{"compound": "beta-Si3N4", "space_group": "P63/m", "system": "Zn_Si defect, charge-state-specific ground-state geometry", "method": "r2SCAN", "remark": "not checked against measurements", "acceptor ionization energy (−1/0) [eV]": 0.35, "pressure coefficient of ε(0/-1) − EV [meV/GPa]": 2, "pressure dependence of the (0/-1) level depth below EC, d(EC − ET)/dP [meV/GPa]": 12}
{"compound": "hexagonal La2O3", "system": "Zr_La defect, spin-polarized, total moment 1 μB at charge state 0 and 0 μB at charge state -1", "method": "r2SCAN", "remark": "this method missed its lab check", "acceptor ionization energy (−1/0) [eV]": 4.03, "E_CBM - E(−1/0) [eV]": 0.19}
{"compound": "O on Bi's site in free-standing monolayer BiOCl", "method": "r2SCAN+rVV10", "remark": "the carrier is lower when delocalised; the same atoms are lower as another defect; one charge is never the lowest in HSE06 (negative U); such values missed their lab check", "E(+1/+2) - E_VBM [eV]": -0.01, "E_CBM - E(+1/+2) [eV]": 3.21, "ε(+2/+1) − E_vac [eV]": -7.72}
{"compound": "GaAl7N8 (gallium aluminum nitride)", "space_group": "Cm", "system": "Ge_Al defect, chemically ordered alloy, 4b site, 4 N neighbors, mean bond length 1.89 Å", "method": "DD-RSH-CAM", "remark": "this method missed its lab check", "E(−1/+1) - E_VBM [eV]": 5.35, "E_CBM - E(−1/+1) [eV]": 0.63}
{"compound": "interstitial In in amorphous Ta2O5", "system": "ensemble mean over amorphous models, lowest-energy site in each", "method": "r2SCAN", "remark": "not checked against measurements; a learned potential made the glass", "E(+1/+3) - E_VBM [eV]": 2.39}
{"compound": "InGaZnO4", "space_group": "P2/m", "system": "Sn on Ga's site next to a vacancy of O, with its cations ordered, in its lowest form at each charge", "method": "HSE06", "remark": "the pair may not be bound; its two charges lie on unlike sites or axes; not checked against measurements", "E(+1/+3) - E_VBM [eV]": 1.15, "pressure coefficient of ε(+3/+1) − EV [meV/GPa]": -54, "pressure dependence of the (+3/+1) level depth below EC, d(EC − ET)/dP [meV/GPa]": 77}
{"compound": "zinc-blende GeSi", "space_group": "F-43m", "system": "Co_i defect", "method": "G0W0@r2SCAN + r2SCAN relaxation energies", "remark": "a lower state may be missing; less sure for a partly filled d or f shell; a charge may not be stable; a doubtful quasiparticle; not converged with the cell's size; not checked against measurements", "acceptor ionization energy (−1/0) [eV]": 0.99}
{"compound": "wurtzite AlN", "system": "As_Al defect, charge-state-specific ground-state geometry", "method": "r2SCAN", "remark": "not checked against measurements", "E(0/+2) - E_VBM [eV]": 2.63, "pressure coefficient of ε(+2/0) − EV [meV/GPa]": 19, "pressure dependence of the (+2/0) level depth below EC, d(EC − ET)/dP [meV/GPa]": 23}
{"compound": "single In adatom on a freestanding 1T-HfS2 monolayer", "method": "dielectric-dependent range-separated hybrid r2SCAN", "remark": "a shallow level, mostly set by the cell's size; depends on the cell's size; such values missed their lab check", "E(0/+1) - E_VBM [eV]": 2.36, "donor ionization energy (0/+1) [eV]": 0.70, "ε(+1/0) − E_vac [eV]": -5.14}
{"compound": "Ti_Se point defect in suspended monolayer 2H-WSe2", "method": "rev-vdW-DF2", "remark": "such values missed their lab check", "E(0/+1) - E_VBM [eV]": -0.05, "donor ionization energy (0/+1) [eV]": 1.65, "ε(+1/0) − E_vac [eV]": -5.36, "acceptor ionization energy (−1/0) [eV]": 1.79, "E_CBM - E(−1/0) [eV]": -0.19, "ε(0/-1) − E_vac [eV]": -3.53}
{"compound": "rhombohedral AlF3", "system": "C_i defect", "method": "DD-RSH-CAM", "remark": "a lower state may be missing; the guest may have taken a host atom's site; the host's gap may be too wide; this method missed its lab check", "E(+2/+4) - E_VBM [eV]": 6.08, "E_CBM - E(+2/+4) [eV]": 9.44}
{"compound": "wurtzite CdS", "space_group": "P63mc", "system": "Mo on Cd's site", "method": "DD-RSH-CAM", "remark": "less sure for a partly filled d or f shell", "E(+1/+2) - E_VBM [eV]": 1.53, "E_CBM - E(+1/+2) [eV]": 1.28, "E(0/+1) - E_VBM [eV]": 2.19, "donor ionization energy (0/+1) [eV]": 0.62}